Simulation summary

transition-state theory on RPBE with r2SCAN+rVV10's prefactor gives a single Mo adatom on the Mo_0.75Si_0.25 surface alloy on Mo(110) (alloyed in the top layer only) (remark: not checked against measurements; the added element's arrangement is assumed; the prefactor is assumed, and may be tenfold off) an exchange frequency per pathway with a surface atom at 25 °C of 0.59 s⁻¹, an exchange frequency per pathway with a surface atom at 100 °C of 220 s⁻¹, an exchange frequency per pathway with a surface atom at 250 °C of 190000 s⁻¹ and an exchange frequency per pathway with a surface atom at 400 °C of 8e+06 s⁻¹.
transition-state theory on RPBE with r2SCAN+rVV10's prefactor gives a single Mo adatom on Cu(100) covered by one pseudomorphic Zn layer (remark: not checked against measurements; the adatom is metastable, as it's lower once it enters or rearranges the surface; the adatom is partly embedded, or the surface buckles under it; probably depends on the cell's size; the added element's arrangement is assumed; the prefactor is assumed, and may be tenfold off) an exchange frequency per pathway with a surface atom at 25 °C of 350000 s⁻¹, an exchange frequency per pathway with a surface atom at 100 °C of 8.1e+06 s⁻¹, an exchange frequency per pathway with a surface atom at 250 °C of 2.9e+08 s⁻¹ and an exchange frequency per pathway with a surface atom at 400 °C of 2.1e+09 s⁻¹.
transition-state theory on RPBE with r2SCAN+rVV10's prefactor predicts that a single Ru adatom on W(110) with Si in a quarter of its top layer (remark: not checked against measurements; the added element's arrangement is assumed; the prefactor is assumed, and may be tenfold off) has an exchange frequency per pathway with a surface atom at 25 °C of 9600 s⁻¹, an exchange frequency per pathway with a surface atom at 100 °C of 490000 s⁻¹, an exchange frequency per pathway with a surface atom at 250 °C of 4.4e+07 s⁻¹ and an exchange frequency per pathway with a surface atom at 400 °C of 5.3e+08 s⁻¹.
transition-state theory on r2SCAN+rVV10 predicts that a single Mo adatom on Ta(110) with Zn in a quarter of its top layer (remark: not checked against measurements; the added element's arrangement is assumed; the prefactor is assumed, and may be tenfold off) has an exchange frequency per pathway with a surface atom at 25 °C of 1.2e-06 s⁻¹, an exchange frequency per pathway with a surface atom at 100 °C of 0.0073 s⁻¹, an exchange frequency per pathway with a surface atom at 250 °C of 140 s⁻¹ and an exchange frequency per pathway with a surface atom at 400 °C of 34000 s⁻¹.